| compound | space group | functional | elastic constant C11 [GPa] | elastic constant C12 [GPa] | elastic constant C13 [GPa] | elastic constant C33 [GPa] | elastic constant C44 [GPa] | elastic constant C66 [GPa] |
|---|---|---|---|---|---|---|---|---|
| Au₃CoSc₄ | P4/mmm, #123 | r²SCAN | 162 | 84.1 | 89.2 | 166 | 55.0 | 51.4 |